First-principles data

Within ωB97M-V/SMD//B3LYP-D4, the intermediate in the aqueous cleavage of the Zn-Te bond of Zn(OH)(H2O)2-TeH (a cluster model of ZnTe) by HBr (3 further explicit waters, etchant at 1 mol/L, its parts already together, a path on which the metal first binds the new group; at this point: with the bond whole and a new group other than water on the metal) is found to have a Wiberg bond index (WBI) for the Zn-Te bond to the departing group of 0.40, a q_IAO(central Zn) of 1.37 e, a leaving Te atom charge (IAO) of -0.64 e and a Wiberg bond order (WBO) of the new zinc–bromine bond of 0.24.